* Ag$_{2}$AlTi (space group No. 225): mBEEF E$_{f}$ -0.2 eV per atom
* BaSr3Bi2In2S10 (space group Cm): DFT-PBEsol E$_{f}$ -1.3 eV per atom
* AgGa$_{2}$NaO$_{4}$ (space group No. 166), (1,1) superlattice: DFT-HSE06 (remark: doubtful: it includes the strain energy of another functional's geometry) E$_{f}$ -1.5 eV per atom
* SSeSn$_{2}$Te$_{2}$ (space group No. 6): r2SCAN+D3(BJ) E$_{f}$ -0.3 eV per atom
* GaKS$_{4}$Si (space group No. 82): MACE-MPA-0 (machine-learned potential) E$_{f}$ -0.9 eV per atom
* AlC$_{2}$InZr$_{4}$ (space group No. 187): OFR2 E$_{f}$ -0.8 eV per atom
* Cu$_{2}$ScTi (space group No. 51): DFT-r2SCAN (remark: doubtful: it includes the strain energy of another functional's geometry) E$_{f}$ -0.2 eV per atom
* Al$_{2}$As$_{4}$Ga$_{3}$Sb (space group No. 160): TM E$_{f}$ -0.3 eV per atom
* AsF$_{5}$K$_{2}$ (space group No. 107): PET-MAD-S 1.6 (machine-learned potential) E$_{f}$ -2.7 eV per atom
* AuCuZr$_{2}$ (space group No. 123): DFT (LDA) E$_{f}$ -0.3 eV per atom
* AgRhW$_{2}$ (space group No. 139): DFT-r2SCAN E$_{f}$ 0.4 eV per atom
* Ag$_{3}$CaGe (space group No. 99): DFT-r2SCAN E$_{f}$ -0.2 eV per atom
* HgPb$_{4}$S$_{3}$Se$_{2}$ (space group No. 160): LAK (remark: doubtful: it includes the strain energy of another functional's geometry) E$_{f}$ -0.6 eV per atom
* GaSb$_{3}$Se$_{4}$Te$_{2}$ (space group No. 160): DFT (LDA) (remark: doubtful: it includes the strain energy of another functional's geometry) E$_{f}$ -0.2 eV per atom
* Ba$_{3}$CdMg$_{2}$O$_{6}$ (space group No. 5): MACE-MPA-0+D3(BJ) (machine-learned potential) E$_{f}$ -2.5 eV per atom
* Mo$_{6}$SiZn (space group No. 200): DFT-HSE06 E$_{f}$ -0.2 eV per atom
* HfO$_{6}$TiW (space group No. 1): MS-B86bl (remark: doubtful: it includes the strain energy of another functional's geometry) E$_{f}$ -2.4 eV per atom
* MnSn$_{2}$ (manganese distannide) (space group No. 58): DFT-r2SCAN (remark: not the ground state; doubtful: it includes the strain energy of another functional's geometry) E$_{f}$ 0.2 eV per atom; vs experimental value: MnSn2 (tetragonal, I4/mcm): formation enthalpy = -27.4 kJ/mol (298 K)
* MoPt5 (space group P-62m): DFT-r2SCAN E$_{f}$ -0.2 eV per atom
* Ca$_{8}$LiPd$_{3}$ (space group No. 89): DFT-HSE06 E$_{f}$ -0.4 eV per atom
* Al$_{4}$InN$_{3}$P$_{2}$ (space group No. 160): DFT (LDA) (remark: doubtful: it includes the strain energy of another functional's geometry) E$_{f}$ -0.7 eV per atom
* CaLa$_{2}$Te$_{3}$ (space group No. 164): DFT-PBEsol E$_{f}$ -1.6 eV per atom
* Mg$_{3}$PbSe$_{2}$Te$_{2}$ (space group No. 38): rSCAN (remark: doubtful: it includes the strain energy of another functional's geometry) E$_{f}$ -1.0 eV per atom
* AcZn2VN4 (space group I-42m): mBEEF (remark: doubtful: it includes the strain energy of another functional's geometry) E$_{f}$ -0.7 eV per atom